Calculated properties

r²SCAN shifted to the HSE06 gap gives KLiS2O7 in P-1 a threshold energy for direct absorption of 1 per micrometer of 8.81 eV, a calculated excess of the optical onset over the energy gap of 1.05 eV, a threshold energy for direct absorption of 10 per micrometer of 9.50 eV, a 589 nm absorption coefficient due to k-conserving transitions of 0.00 per μm and a limiting efficiency of a 0.5-micrometre-thick solar cell based on the direct absorption spectrum of 0.0 %.
r²SCAN gives trigonal Rb3NaBe2F8 in P-3m1 an electron occupation of the 4p subshell per rubidium atom of 5.9, a centroid of the occupied Rb 4p PDOS (E_VBM = 0) of -6.79 eV, an electron occupation of the 2p subshell per fluorine atom of 5.7 and a centroid of the occupied F 2p PDOS (E_VBM = 0) of -1.27 eV.
HSE06 predicts that rhombohedral Rb2Zn3BeF12 in R-3m has a calculated single-spin-channel band gap of 8.04 eV.
r²SCAN+rVV10 shifted to the HSE06 gap predicts that VMoTe4 in P-6m2 has a real part of the refractive index at 589 nm with the electric field perpendicular to c of 4.74 and a refractive index nc at 589 nm of 3.57.